We ran r2SCAN on the polar Pca2₁ phase of ZrO₂ with 18.8 cat.% Bi and compensating vacancies on 4.69% of O sites (fully relaxed (zero stress), one Zr₂₆Bi₆O₆₁ SQS realization, single ferroelectric domain, Voigt axes 1 ∥ long lattice vector and 3 ∥ P counted from fluorite) (remark: not checked against measurements; a more distorted form of the stress-free polar phase is lower) and found that its elastic constant C44 is 67 GPa, its elastic constant C55 is 39 GPa and its elastic constant C66 is 79 GPa.
When the polar Pca2₁ phase of ZrO₂ with 6.25 cat.% La and compensating vacancies on 1.56% of O sites ((111) film, -1% biaxial strain, Zr₃₀La₂O₆₃ SQS cell, single domain, axis 1 = long axis, axis 3 ∥ P (fluorite reference)) is calculated with r²SCAN+rVV10 (remark: not checked against measurements), the elastic constant C44 is 84 GPa, the elastic constant C55 is 80 GPa and the elastic constant C66 is 111 GPa.
We ran r²SCAN+rVV10 on polar orthorhombic (Pca21) HfO2 ((101) film at 0% biaxial strain, single domain, axis 1 the long one and 3 along the polarization as counted from fluorite) (remark: not checked against measurements) and found that its elastic constant C44 is 99 GPa, its elastic constant C55 is 100 GPa and its elastic constant C66 is 143 GPa.
When polar orthorhombic (Pca21) ZrO2 with Zn on 9.38% of the cation sites and compensating vacancies on 4.69% of the O sites (stress-free, one quasi-random Zr29Zn3O61 cell, single domain, axis 1 the long one and 3 along the polarization as counted from fluorite) is calculated with r²SCAN+rVV10 (remark: not checked against measurements), the elastic constant C44 is 63 GPa, the elastic constant C55 is 69 GPa and the elastic constant C66 is 89 GPa.
We ran r2SCAN on polar orthorhombic (Pca21) ZrO2 with S on 3.12% of the anion sites (stress-free, Zr32O62S2 cell, single domain, axis 1 the long one and 3 along the polarization as counted from fluorite) (remark: not checked against measurements) and found that its elastic constant C44 is 73 GPa, its elastic constant C55 is 84 GPa and its elastic constant C66 is 118 GPa.
When polar orthorhombic (Pca21) ZrO2 with Gd on 6.25% of the cation sites and compensating vacancies on 1.56% of the O sites ((001) film at +3% biaxial strain, one quasi-random Zr30Gd2O63 cell, single domain, axis 1 the long one and 3 along the polarization as counted from fluorite) is calculated with PBEsol (remark: not checked against measurements), the elastic constant C44 is 66 GPa, the elastic constant C55 is 43 GPa and the elastic constant C66 is 73 GPa.
When the polar Pca2₁ phase of Hf₀.₅Zr₀.₅O₂ with 6.25 cat.% La and compensating vacancies on 1.56% of O sites ((111) film, +3% biaxial strain, Hf₁₅Zr₁₅La₂O₆₃ SQS cell, single domain, axis 1 = long axis, axis 3 ∥ P (fluorite reference)) is calculated with PBEsol (remark: not checked against measurements), the elastic constant C44 is 64 GPa, the elastic constant C55 is 19 GPa and the elastic constant C66 is 51 GPa.
We ran LDA on the polar Pca2₁ phase of HfO₂ with 3.12 cat.% Mg and compensating vacancies on 1.56% of O sites ((111) film, 0% biaxial strain, Hf₃₁MgO₆₃ SQS cell, single domain, axis 1 = long axis, axis 3 ∥ P (fluorite reference)) (remark: not checked against measurements) and found that its elastic constant C44 is 89 GPa, its elastic constant C55 is 92 GPa and its elastic constant C66 is 131 GPa.
When polar o-Hf₀.₅Zr₀.₅O₂ with 6.25% of the cations replaced by Ge ((111) film, -1% biaxial strain, Hf₁₅Zr₁₅Ge₂O₆₄ SQS cell, single domain, axis 1 = long axis, axis 3 ∥ P (fluorite reference)) is calculated with PBEsol (remark: not checked against measurements), the elastic constant C44 is 81 GPa, the elastic constant C55 is 72 GPa and the elastic constant C66 is 113 GPa.
When polar o-HfO₂ co-doped on the cation sublattice with Si (3.12%) and Ti (3.12%) (fully relaxed (zero stress), one Hf₃₀SiTiO₆₄ SQS realization, single ferroelectric domain, Voigt axes 1 ∥ long lattice vector and 3 ∥ P counted from fluorite) is calculated with r2SCAN (remark: not checked against measurements), the elastic constant C44 is 88 GPa, the elastic constant C55 is 63 GPa and the elastic constant C66 is 114 GPa.
When polar orthorhombic (Pca21) HfO2 with La on 12.5% of the cation sites and W on 6.25% of the cation sites (stress-free, one quasi-random Hf26La4W2O64 cell, single domain, axis 1 the long one and 3 along the polarization as counted from fluorite) is calculated with PBEsol (remark: not checked against measurements), the elastic constant C44 is 73 GPa, the elastic constant C55 is 62 GPa and the elastic constant C66 is 93 GPa.
We ran r2SCAN on polar o-ZrO₂ co-doped on the cation sublattice with La (6.25%) and Ta (6.25%) ((001) film, 0% biaxial strain, Zr₂₈La₂Ta₂O₆₄ SQS cell, single domain, axis 1 = long axis, axis 3 ∥ P (fluorite reference)) (remark: not checked against measurements) and found that its elastic constant C44 is 81 GPa, its elastic constant C55 is 73 GPa and its elastic constant C66 is 110 GPa.